* MgO, point defect Co_Mg, net spin 2 μB at charge +1 and 3 μB at charge 0, in a metastable form at charge +1: r²SCAN (remark: a lower electronic state was found; this method missed its lab check) transition level above valence band (+1/0) 1.11 eV, transition level below conduction band (+1/0) 4.59 eV
* rock-salt PbSe [Fm-3m], As on Se's site: HSE06 + a hydrogenic model with r²SCAN's band mass (remark: spin-orbit coupling matters here, and is left out; this method missed its lab check) transition level above valence band (0/-1) 0.00 eV, transition level below conduction band (0/-1) 0.72 eV